Simulation summary

amorphous In-Ga-Zn oxide (In:Ga:Zn = 1:1:4), Ga atom (with a share of the trapped electrons; neighbours O at 1.81, 1.87 and 1.88 Å; nearest metal Ga at 2.71 Å; 1.64 Å from the defect) at an O vacancy (charge 0; the missing O was bonded to 2 Ga and 1 Zn; nearest metals Ga at 1.4 Å, Ga at 1.6 Å, Zn at 1.7 Å, Ga at 3.1 Å and Ga at 3.5 Å) by DFT (r2SCAN) (remark: such values missed their lab check; a learned potential made the glass; the sign means little, as η is near 1) -> C_Q(⁷¹Ga) -9.5 MHz, electric field gradient asymmetry parameter 0.97
the aqueous conversion of [Sc(HPO4)(H2O)5]⁺ (pentagonal bipyramidal, singlet, ligand bound by 2 phosphoryl O, protonated at phosphoryl O) to [Sc(HPO4)(H2O)6]⁺ (capped trigonal prismatic, singlet, ligand bound by 1 phosphoryl O, protonated at phosphoryl O), balanced by liquid water; ligand, in any protonation state: phosphate by PBE0-D3(BJ)/SMD//B3LYP-D4 with no outer waters (remark: not checked against measurements) -> standard Gibbs energy difference (products − reactants) at 25 °C 7.6 kJ/mol
amorphous InGaZnO4 (cooled at 270 K/ps), O atom (bonded to 2 In and 1 Ga; 3.92 Å from the defect) at an O vacancy holding one H (charge +1; as H on metal; the missing O was bonded to 2 In, 1 Ga and 1 Zn; nearest metals In at 2.0 Å, Zn at 2.2 Å, In at 2.8 Å, Ga at 3.3 Å and Ga at 3.5 Å) by DFT (r2SCAN) (remark: not checked against measurements; a learned potential made the glass; includes a lasting rearrangement of the glass; without the cell's charged background, about 0.2 eV higher per unit of positive charge; with the core hole its sign may differ) -> initial-state O 1s binding energy relative to the average for oxygen in the defect-free film -0.43 eV, initial-state O 1s core-level binding energy shift relative to the same atom in the defect-free structure -0.06 eV
cubic copper (Fm-3m), Mn solute atom at the (111) surface, vicinal (332) face without reconstruction, 11.7 Å terraces separated by close-packed B ledges (triangular microfacets), one Mn solute per 7.6 Å of ledge, incorporated in place of an edge Cu atom by DFT (PBEsol) (remark: converged only to about 0.04 eV) -> ΔΦ relative to the clean surface -0.05 eV
cubic vanadium (Im-3m), one oxygen atom captured by a single vacancy, O neighboring 5 V, incl. vacancy formation, μ_O from O$_{2}$(g) by r2SCAN+rVV10 on rescaled r2SCAN geometries (remark: not checked against measurements; run without spin, though r2SCAN would give the crystal moments) -> heat of solution without zero-point correction -2.61 eV, impurity solution energy after r2SCAN zero-point correction -2.57 eV
S_Si at the (110) twin boundary of MnP-type NiSi, substitutional at a Si site 3.3 Å from the GB plane, one solute per 0.68 nm² by DFT (r2SCAN) (remark: not checked against measurements) -> E$_{seg}$ relative to a substitutional site in bulk NiSi (negative if bound) 0.13 eV
gas-phase CO⁺ formation via e⁻ + Rh(CO)$_{2}$(NO) → Rh(CO)(NO) + CO⁺ + 2e⁻ by ωB97M-V//ωB97X-D3(BJ) (remark: not checked against measurements) -> thermochemical threshold at 0 K 15.27 eV
second activated complex formed as H$_{2}$SO$_{4}$ splits the zirconium–oxygen bond of Zr(OH)$_{3}$-OZr(OH)$_{3}$ (a cluster mimicking ZrO$_{2}$) in aqueous solution, 3 further explicit waters, etchant at 1 mol/L, its parts already together, a path on which the metal first binds the new group; at this point: H transfer by ωB97M-V/SMD//B3LYP-D4 -> Zr(central)–O(leaving) Wiberg index 0.28, net atomic charge of the zirconium centre from intrinsic atomic orbitals 1.72 e, partial charge on the leaving oxygen from intrinsic atomic orbital analysis -0.77 e
Al,Ge-codoped polar orthorhombic (Pca2_1) Hf$_{0.5}$Zr$_{0.5}$O$_{2}$ with Al on 6.25% and Ge on 3.12% of the cation sites and compensating vacancies on 1.56% of the O sites, no applied stress, Zr$_{15}$Hf$_{14}$Al$_{2}$GeO$_{63}$ quasirandom supercell (one configuration), homogeneous reversal via polar-spacer layer interchange by r2SCAN+rVV10 -> average anion displacement relative to the cations 0.387 Å, effective charge of an anion over its travel -1.96 e
gas-phase reaction Co(CO)2(NO)(CNMe) → Co(CO)2(NO) + CNMe, CNMe: methyl isocyanide by a collision-limit estimate on r2SCAN-D4//PBE0-D3(BJ) (remark: not checked against measurements; the functionals disagree widely; the program warned about an electronic state) -> log10 k$_{∞}$ (s⁻¹), upper bound, 200 °C -3.8, log10 k$_{∞}$ (s⁻¹), upper bound, 300 °C 0.0, log10 k$_{∞}$ (s⁻¹), upper bound, 400 °C 2.7
non-crystalline In–Ga–Zn oxide with [In]:[Ga]:[Zn] = 10:1:1, O atom (bonded to 4 In at 2.08 to 2.24 Å), sample 4, generated by quenching, no defect introduced by LAK on r2SCAN geometries (remark: such values missed their lab check; a learned potential made the glass) -> nuclear quadrupole coupling constant C_Q of ¹⁷O -3.17 MHz
the gas-phase dissociative ionization e⁻ + GaMe(PH3) → Ga(PH3) + CH3⁺ + 2 e⁻ by PBE0-D3(BJ)//ωB97X-D3(BJ) (remark: not checked against measurements) -> thermochemical threshold at 0 K 12.42 eV
amorphous oxide of In and Ga in the atomic ratio 1:5, Ga atom (neighbours O at 1.83, 1.84 and 1.85 Å; H at 1.63 Å; nearest metal Ga at 2.75 Å; 1.63 Å from the defect) at an O vacancy holding one H (charge +1; as H on metal; the missing O was bonded to 3 Ga; nearest metals Ga at 1.8 Å, Ga at 1.8 Å, Ga at 2.2 Å, Ga at 3.5 Å and Ga at 3.9 Å) by LAK ΔSCF on r2SCAN geometries (remark: not checked against measurements; a learned potential made the glass; without the cell's charged background, about 0.2 eV higher per unit of positive charge) -> ΔBE(Ga 2p) relative to the Ga mean in the defect-free film 0.29 eV
amorphous Al2O3 with 7.2 OH per nm², reaction O-H* + MoOCl4 → O-MoOCl3* + HCl at a full inhibitor layer of bis(dimethylamino)dimethylsilane (bound by SiMe2(NMe2)2 + H* → SiC4H12N* + C2H7N; 1.8 per nm²), 1.11 nm² cell, gas at 10 Pa by transition-state theory on optB88-vdW//r2SCAN+rVV10 (remark: not checked against measurements; from a constrained structure, not a true saddle; one patch of a glass that a learned potential made; the products lie above the transition state; the slab has a lower form; with estimated vibrations) -> log k (base 10, k in s⁻¹) for the surface reaction from the adsorbed state at 400 °C 11.9, log10 of the reactive uptake coefficient at 400 °C -0.1
gas-phase reaction [InMe]2 → 2 InMe by a collision-limit estimate on r2SCAN-D4//PBE0-D3(BJ) (remark: not checked against measurements) -> log10 k$_{∞}$ (s⁻¹), upper bound, 200 °C 10.7, log10 k$_{∞}$ (s⁻¹), upper bound, 300 °C 11.8, log10 k$_{∞}$ (s⁻¹), upper bound, 400 °C 12.5
isolated He⁰–In⁰ atom pair, for the lowest state found, signed by the polarity of the indium end by scalar-relativistic r2SCAN -> electric dipole moment at an internuclear distance of 0.07 Å 0.06 D, electric dipole moment at an internuclear distance of 0.1 Å 0.14 D, electric dipole moment at an internuclear distance of 0.125 Å 0.16 D, electric dipole moment at an internuclear distance of 0.15 Å 0.16 D, electric dipole moment at an internuclear distance of 0.2 Å 0.18 D, electric dipole moment at an internuclear distance of 0.25 Å 0.23 D